Simulation summary

We ran r2SCAN+rVV10 on rock salt Al0.75Sc0.25N with B on 12.5% of the cation sites (stress-free, one quasi-random Al30Sc12B6N48 cell) and found that its unit-cell volume per cation site is 18.38 Å^3. When polar orthorhombic (Pca21) HfO2 with Al on 6.25% of the cation sites and compensating vacancies on 1.56% of the O sites ((001) film at 0% biaxial strain, one quasi-random Hf30Al2O63 cell) is calculated with r2SCAN+rVV10, the unit-cell volume per cation site is 32.85 Å^3, the mean polar displacement of the anions from their fluorite sites is 0.242 Å and the half the trace of the in-plane stress tensor (tensile positive) is 0.0 GPa. When t-ZrO2:Sr (P42/nmc) with 3.12% Sr on the cation sublattice and 1.56% charge-compensating V_O on the O sublattice (cell and ions relaxed to zero stress, single Zr31SrO63 SQS cell) is calculated with r2SCAN+rVV10, the unit-cell volume per cation site is 33.82 Å^3. When the non-polar Pbcn phase of Hf0.5Zr0.5O2 with 6.25% of the cations replaced by Ti (cell and ions relaxed to zero stress, single Hf15Zr15Ti2O64 SQS cell) is calculated with r2SCAN+rVV10, the unit-cell volume per cation site is 36.18 Å^3. We ran r2SCAN+rVV10 on wurtzite GaN doped with 66.7% Sc on the cation sites (0 GPa, one Sc32Ga16N48 quasirandom supercell, lowest of the unconstrained ferroelectric switching paths found, 48 formula units) and found that its volume per cation site (TS) is 25.12 Å^3, its c/a ratio in the transition-state geometry is 1.276 and its theoretical electronic band gap (at the transition state) is 1.6 eV. When wurtzite-type ZnO containing In at 4.17% of cation sites and charge-balancing cation vacancies at 2.08% of cation sites (0 GPa, one Zn45In2O48 quasirandom supercell, lowest of the unconstrained ferroelectric switching paths found, 48 formula units) is calculated with r2SCAN+rVV10, the volume per cation site (TS) is 24.13 Å^3, the c/a ratio in the transition-state geometry is 1.600 and the theoretical electronic band gap (at the transition state) is 1.1 eV. When (Zn, V)-codoped w-AlN with Zn on 4.17% and V on 2.08% of cation sites (cell and ions relaxed to zero stress, single Al45Zn2VN48 SQS cell) is calculated with r2SCAN+rVV10, the unit-cell volume per cation site is 20.91 Å^3, the unit-cell c/a ratio is 1.601 and the ū (cell-averaged internal parameter) is 0.3817. When Zn+Si co-substituted rocksalt GaN (cation-site fractions: 4.17% Zn, 4.17% Si) (cell and ions relaxed to zero stress, single Ga44Zn2Si2N48 SQS cell) is calculated with r2SCAN+rVV10, the unit-cell volume per cation site is 18.56 Å^3. We ran r2SCAN+rVV10 on t-HfO2:Ca (P42/nmc) with 3.12% Ca on the cation sublattice and 1.56% charge-compensating V_O on the O sublattice (on a (001) polar-phase template at -2% epitaxial strain, in its own energetically favored orientation, one Hf31CaO63 quasirandom configuration) and found that its unit-cell volume per cation site is 32.19 Å^3 and its half the trace of the in-plane stress tensor (tensile positive) is -8.9 GPa. We ran r2SCAN+rVV10 on Al/Y co-doped ZrO2 (3.12/3.12 cat.%, antipolar o-phase, Pbca) with 1.56% of its O sites vacant for charge balance (cell and ions relaxed to zero stress, single Zr30AlYO63 SQS cell) and found that its unit-cell volume per cation site is 33.66 Å^3. When polar o-ZrO2 with 6.25% of the cations replaced by Sc and 1.56% of the O sites left vacant as compensation (stress-free cell, one SQS of composition Zr30Sc2O63, uniform +P to -P reversal, polar ↔ spacer layers) is calculated with r2SCAN+rVV10, the volume per cation site (TS) is 33.90 Å^3 and the theoretical electronic band gap (at the transition state) is 4.2 eV. When t-Hf0.75Zr0.25O2:Sr (P42/nmc) with 6.25% Sr on the cation sublattice and 3.12% charge-compensating V_O on the O sublattice (cell and ions relaxed to zero stress, single Hf23Zr7Sr2O62 SQS cell) is calculated with r2SCAN+rVV10 (remark: the tetragonal cell is distorted, and is tetragonal only on average), the unit-cell volume per cation site is 33.64 Å^3.